DFT results

an extra C atom in amorphous WN, in one cell, at the most stable site, with nearby atoms W 2.04, W 2.11, W 2.17, W 2.23, W 2.25, W 2.31 Å away, without zero-point energy
functional: RPBE on rescaled r2SCAN geometries
remark: not checked against measurements; a cell of the glass isn't fully settled; a most stable site has a host atom moved to another place, and a lower one may have been missed; a learned potential made the glass
E_sol per atom at the most stable site, diamond reference: -0.13 eV

MgSiO3 (amorphous), reaction Si-O + HBr → Si-Br + H-O of one molecule with one Si-O bond, at one 1.66 Å bond picked for a low transition state and for a low product, with the attacked Si bonded to 4 O, and the leaving O to 1 Si and 2 Mg at angles of 93° and 115° to the bond
functional: r2SCAN+rVV10
remark: this method missed its lab check on reaction energies; a learned potential made the glass; other bonds change too; the search is unsure in glasses with a metal; the molecule splits at another bond first; the attacked bond doesn't fully break; counted from a lower form of the glass
Gibbs energy of reaction ΔrG (25 °C, all partial pressures 1 bar): 1.08 eV
Gibbs energy of reaction ΔrG (400 °C, all partial pressures 1 bar): 1.65 eV
Gibbs energy of reaction ΔrG (900 °C, all partial pressures 1 bar): 2.39 eV

polar orthorhombic (Pca21) ZrO2 with Ba on 6.25% of the cation sites and compensating vacancies on 3.12% of the O sites, (111) film at +2% biaxial strain, one quasi-random Zr30Ba2O62 cell, uniform polarization reversal with oxygen crossing the cation planes, through Pbcm
functional: PBEsol
remark: not checked against measurements; the polar phase is strongly distorted
ΔEsw (switching barrier): 134.4 meV per formula unit
E_reversed − E_initial (dopants fixed in place): 8.2 meV per formula unit
½ΔP on switching, c-axis component: 75.3 μC cm⁻²

In atom inserted into amorphous W39Si23N38, initial guess: largest voids, structure relaxed, mean across sites
functional: r2SCAN
remark: a learned potential made the glass
QTAIM charge of In at the saddle point of the hop with the smallest migration barrier: 0.77 e
In Bader volume in the transition state for the lowest-barrier migration hop: 16.6 Å³
m_In at the transition state (TS) of the lowest-barrier hop: 0 Bohr magnetons
distance from In to its nearest atom at the easiest hop's saddle: 2.15 Å

CH3CH(CH3)OH(ads) → CH3CH(CH3)O(ads) + H(ads) on Ru(0001) at a CH3 precoverage of 5.9 nm⁻², surface cell area 1.02 nm²
functional: r2SCAN+rVV10//rev-vdW-DF2
remark: the same calculation in rev-vdW-DF2 missed its lab check on clean surfaces' barriers; any barrier to entering the layer is left out
energy of the activated complex relative to the reactant in the gas phase: -0.13 eV

layered hexagonal (held flat) AlN with Si on 6.25% of the cation sites and compensating vacancies on 2.08% of the cation sites, clamped to the wurtzite phase's (0001) plane at +2% biaxial strain, one quasi-random Al44Si3N48 cell
functional: r2SCAN+rVV10
remark: not checked against measurements
cell parameter a: 3.157 Å
unit-cell edge c: 4.304 Å

unmodified tantalum (110), ordered monolayer of the alcohol C12H26O (R-OH → RO* + ½ H2, R = dodecyl), coverage 3.72 molecules nm⁻², 2 per surface cell
functional: rev-vdW-DF2
remark: this kind of calculation missed its lab check; such changes were mostly too negative
coating-induced work function change: -2.10 eV

a free-standing (-111) film of 6 cation layers cut from monoclinic (P21/c) ZrO2, 2×1 cell, bare, doped with 2 Al for Zr and 1 O vacancy per 89 Å² cell, dopants in the second cation layer
functional: r2SCAN on r2SCAN+rVV10 geometries
remark: not checked against measurements
Al solution energy referenced to α-Al2O3 and m-ZrO2: 1.408 eV per Al
change in vacuum-level offset upon doping (face nearer the dopants minus far face): -0.21 eV

indium zinc oxide (amorphous, 1 In per 2 Zn), Zn atom (bonded to 3 O and 1 H; to 4 O without the defect; 1.83 Å from the defect) at an O vacancy holding one H (charge +1; as H on metal; the missing O was bonded to 4 Zn; nearest metals Zn at 1.9 Å, Zn at 1.9 Å, Zn at 2.4 Å, Zn at 3.1 Å and Zn at 3.2 Å)
functional: HSE06 on r2SCAN geometries
remark: such values missed their lab check; a learned potential made the glass
⁶⁷Zn quadrupole coupling C_Q (eQV_zz/h): -25.8 MHz

AlN, Ge–Ca defect pair (Ge_Al–Ca_Al), charge -1, spin 1/2, about C1 symmetry, nucleus: N with 3 Al at 1.86 to 1.87 Å and 1 Ge at 1.97 Å, 1.97 Å from the atom with the most spin
functional: r2SCAN on HSE06 geometries
remark: this charge is never the stable one
e²Qq/h (¹⁴N): 1.27 MHz
spin density integrated over the atom's Voronoi cell: 0.157 electrons

gallium zinc oxide (amorphous, 2 Ga per 1 Zn), O atom (bonded to 2 Ga and 1 Zn; 2.99 Å from the defect) at an O vacancy (charge 0; the missing O was bonded to 2 Ga and 2 Zn; nearest metals Zn at 2.1 Å, Ga at 2.2 Å, Ga at 2.2 Å, Zn at 2.3 Å and Ga at 3.5 Å)
functional: r2SCAN
remark: such values missed their lab check; a learned potential made the glass
¹⁷O quadrupole coupling C_Q (eQV_zz/h): 4.39 MHz
asymmetry parameter η of the electric field gradient tensor: 0.47

(101) face of α-cristobalite SiO2 with 4.9 OCH3 per square nanometre, one impact of a neutral 25 eV Ar atom, along the normal, aimed 0.1 Å from the highest Si atom, closest distance of the line 1.24 Å to H 1.9 Å above the top and 1.33 Å to C 0.8 Å above the top, with the slab at 0 K, depths taken from the host's highest atom, positive beneath, negative above
functional: r2SCAN molecular dynamics
remark: one trajectory, not a mean
projectile–nearest-atom separation at 1.2 fs: 2.99 Å
projectile–nearest-atom separation at 7.1 fs: 2.42 Å
projectile–nearest-atom separation at 13 fs: 1.95 Å
projectile–nearest-atom separation at 19 fs: 1.81 Å
projectile–nearest-atom separation at 25.2 fs: 1.98 Å
projectile–nearest-atom separation at 33 fs: 1.75 Å

the gas-phase abstraction Sc(Me-amd)Cp2 + CH3 → Sc(CH3NC(CH2)NCH3)Cp2 + CH4, Me-amd: N,N'-dimethylacetamidinate
functional: ωB97X-D3(BJ)
activation entropy at 298 K and 1 bar relative to the separated reactants on the doublet surface: -159.5 J/(mol K)
zero-point energy correction to the activation enthalpy from separated reactants (doublet pathway): -0.9 kJ mol⁻¹

anatase TiO2 (101) (bulk I41/amd, free-standing slab, 6 cation layers), 2×1, bare, 1 Zn for Ti and 1 O vacancy per cell (39 Å²), dopants in the cation layer just beneath the outermost one
functional: r2SCAN on r2SCAN+rVV10 geometries
remark: not checked against measurements
solution energy (taking up wurtzite ZnO and giving off rutile TiO2): 1.605 eV per Zn
change in vacuum-level offset upon doping (face nearer the dopants minus far face): -0.32 eV

amorphous Ga-Zn oxide (Ga:Zn = 1:5), O atom (bonded to 2 Ga and 1 Zn; 2.77 Å from the defect) at interstitial H (charge +1; as a hydroxyl; nearest metals Zn at 2.6 Å, Zn at 2.6 Å, Zn at 2.7 Å, Zn at 3.1 Å and Ga at 3.4 Å)
functional: HSE06 on r2SCAN geometries
remark: such values missed their lab check; a learned potential made the glass; includes a lasting rearrangement of the glass
¹⁷O quadrupole coupling C_Q (eQV_zz/h): 5.24 MHz

adlayer of Cp on Al-terminated D023-ZrAl3(110), surface cell area 2.45 nm²
functional: optB88-vdW//rev-vdW-DF2
remark: not checked against measurements
average formation energy per adsorbate at a coverage of 3.7 nm⁻², relative to gas-phase CH4 and H2: 5.11 eV
average formation energy per adsorbate at a coverage of 4.1 nm⁻², relative to gas-phase CH4 and H2: 5.20 eV
average formation energy per adsorbate at a coverage of 4.5 nm⁻², relative to gas-phase CH4 and H2: 5.36 eV
average formation energy per adsorbate at a coverage of 4.9 nm⁻², relative to gas-phase CH4 and H2: 5.56 eV

amorphous Ga-Zn oxide (Ga:Zn = 1:2), O atom (bonded to 1 Ga and 3 Zn; 2.89 Å from the defect) at interstitial H (charge +1; as a hydroxyl; nearest metals Zn at 2.3 Å, Zn at 2.4 Å, Ga at 2.5 Å, Zn at 2.5 Å and Zn at 2.5 Å)
functional: r2SCAN
remark: not checked against measurements; a learned potential made the glass; without the cell's charged background, about 0.2 eV higher per unit of positive charge; with the core hole its sign may differ
initial-state O 1s core-level binding energy shift relative to the O average in the defect-free film: 0.98 eV
initial-state O 1s core-level shift (CLS) from the same atom's binding energy in the pristine structure: 0.21 eV

Li/Ta co-substituted wurtzite GaN with cation-site fractions of 12.5% Li and 12.5% Ta, zero stress, single Ga36Li6Ta6N48 SQS, homogeneous polarization switching via the nonpolar h-BN-like phase
functional: LDA
remark: not checked against measurements
ΔEsw (switching barrier): 201.2 meV per formula unit
E_reversed − E_initial (dopants fixed in place): -14.4 meV per formula unit
½ΔP on switching, c-axis component: 117.7 μC cm⁻²

clean Ge(100)-p(2×2) with buckled dimers, band of the Ge-N stretch of N bonded to two C and Ge (one mode per cell) at the reacting site after the step Hf(NMe2)4 → Hf(NMe2)3* + NMe2*, cell area 1.3 nm²
functional: PBEsol
remark: another conformer than in r2SCAN+rVV10; the product may have lower forms
mean internuclear distance r of the bonds taking part in the stretch: 1.884 Å

bare, unpassivated (100) TiN, O atom (in C9H21O3Ti; bonded to C and Ti, and to Ti of the surface; one of 3 alike) of the adsorbed product of the step Ti(OiPr)4 → Ti(OiPr)3* + OiPr*, surface concentration Γ = 0.86 nm⁻²
functional: RPBE ΔSCF on r2SCAN+rVV10 geometries
remark: not checked against measurements; not fully relaxed in its magnetic state; the product may have lower forms; the hole is probably overscreened in this small cell
core-level O 1s binding-energy shift (relative to O bonded to C and Ti in gaseous Ti(OiPr)4, after adding the adsorbate-free surface's work function): -1.34 eV

pseudomorphic Si0.75Ge0.25/Si(001), Si atom (bonded to 3 Si at 2.35 to 2.49 Å; 2.1 Å from the defect's centre; 7.5 Å into the Si0.75Ge0.25 from the other interface) at a Si vacancy (charge 0; 7.6 Å into the Si0.75Ge0.25 from the interface) in a stack
functional: PBEsol ΔSCF on HSE06 geometries
remark: atoms' shifts narrowly missed their lab check; one small model of the interface; the frozen core made Si's shifts 12% too large in test molecules
Si 2p chemical shift relative to the same atom in the absence of the defect: -0.11 eV
contribution of initial-state effects to the silicon 2p XPS shift compared with the same atom without the defect: 0.34 eV
final-state (screening) contribution to the Si 2p binding energy shift relative to the same atom in the defect-free structure: -0.45 eV

Ge(001)-(2×1):Cl, reaction PH3(g) + Cl* → PH2* + HCl(g) (exchange with a surface group; the two bonds swap partners) at a surface Sn atom next to Ge, 2.56 nm² surface cell
functional: r2SCAN+rVV10
remark: not checked against measurements
reactant adsorption energy (negative if bound): -0.29 eV
reaction energy after desorption of the gaseous product, relative to the separated reactants: 0.19 eV
reaction energy to the adsorbed product state, referenced to the separated reactants, before desorption: 0.07 eV
desorption energy of the gas-phase product: 0.11 eV

monoclinic (P21/c) HfO2 with La on 3.12% of the cation sites and V on 3.12% of the cation sites, stress-free, one quasi-random Hf30LaVO64 cell
functional: HSE06 on r2SCAN+rVV10 geometries
remark: not checked against measurements
ΔE relative to the polar Pca2_1 phase: -48.1 meV per formula unit

the aqueous cleavage of the Ta-O bond of TaO(OH)2-OTaO(OH)2 (a cluster model of Ta2O5) by acid hydrolysis with H3O⁺, 2 further explicit waters, etchant at 1 mol/L, hydrolysis
functional: ωB97M-V/C-PCM//B3LYP-D4
remark: this method missed its lab check; rough, as its top isn't a saddle; the metal has fewer neighbors than in many solids, so may react far more easily than its film; the metal may hold too few waters; ωB97M-V's barriers on metals are below measured ones; forms with a further bridge, which can be much lower, were left out
maximum Gibbs energy rise from the reactants or any minimum to a later transition state at 25 °C: 85.0 kJ mol⁻¹
log10 of the pseudo-first-order Eyring rate constant per bond in s⁻¹ at 25 °C and 1 mol/L etchant: -2.1

non-crystalline Ta2O5 with 4.7 surface OH per nm², reaction O-Ta(NtBu)(NEt2)2* + H2O → O-Ta(NtBu)(NEt2)(OH)* + HNEt2 (co-reactant's ligand exchange; following O-H* + Ta(NtBu)(NEt2)3 → O-Ta(NtBu)(NEt2)2* + HNEt2; the grafted Ta is bonded to one O of the surface), 1.27 nm² surface cell
functional: ωB97M-V//r2SCAN+rVV10
remark: r2SCAN+rVV10 missed its lab check on barriers; one patch of a glass that a learned potential made; the starting surface has a lower form
surface reaction barrier from the adsorbed reactant, E_act: 0.42 eV
transition-state energy relative to the separated reactants: -0.30 eV
energy barrier of the reverse surface reaction, from adsorbed products: 0.96 eV
energetic span of the reaction path, desorption included (largest rise from any state to a later one): 0.91 eV

N2H4* → NH2NH* + H* on EtCp-precovered Mo(110) (2.3 EtCp/nm²), surface cell area 1.75 nm²
functional: rev-vdW-DF2
remark: not checked against measurements
ΔrE for separately adsorbed species: -1.28 eV

rutile SnO2 [P42/mnm, tetragonal], substitutional Zn on the Sn site (Zn_Sn), total magnetic moment 2 μB for q = 0 and 1 μB for q = -1
functional: HISS
remark: the same atoms are lower as another defect; such values missed their lab check
spectral width of the emission at T = 0 K (e⁻ capture, initial q = 0): 0.54 eV

CaO(s) [Fm-3m], etch reaction CaO(s) + 2 CH3OH(g) → Ca(OCH3)2(g) + H2O(g)
functional: HSE06-D3(BJ)//r2SCAN+rVV10
remark: only r2SCAN+rVV10 has a lab check's verdict
overall reaction energy, normalized per atom removed: 2.94 eV

W-O bond breaking by OH⁻(aq) in WO3 modeled as a WO2(OH)-OWO2OH cluster, 1 M etchant, +2 explicit H2O, hydrolytic cleavage
functional: ωB97M-V/SMD//B3LYP-D4
remark: this method missed its lab check; in ωB97M-V/SMD it lies below a neighboring minimum, so is no barrier from that side; includes the metal's uptake of water; the metal may hold too few waters; forms with a further bridge, which can be much lower, were left out
G(TS) − ΣG(isolated reactants) for W–O bond cleavage at 25 °C: -101.7 kJ mol⁻¹

Co(0001) (clean surface), Si atom (bonded to 2 H and 2 I) of intact adsorbed SiH2I2, surface concentration Γ = 1.19 nm⁻²
functional: RPBE ΔSCF on r2SCAN+rVV10 geometries
remark: not checked against measurements; at best metastable, as a reacted form is lower
work-function-corrected Si 2p3/2 BE shift (adsorbate-free surface Φ added) relative to Si coordinated by 2 H and 2 I in gas-phase SiH2I2: -2.46 eV

Ni at the Σ9 (111)/(-1-15) asymmetric [1-10] tilt boundary of an fcc Cu bicrystal, solute on the Cu site 3.6 Å away from the interface plane, boundary area of 1.00 nm² per solute atom
functional: r2SCAN
remark: this method missed its lab check
solute segregation energy, referenced to a substitutional site in bulk Cu (negative values favour segregation): 0.01 eV

2H-WSe2 [P63/mmc], N on Se's site next to a vacancy of Se, 2H polytype, at the measured lattice, charge -1, C1 symmetry, local vibrational mode: the 3rd highest of 4
functional: r2SCAN
remark: the ground state's spin is unsure
harmonic wavenumber: 539 cm^-1
ν̃_harm (¹⁴N → ¹⁵N at the defect's N): 522 cm^-1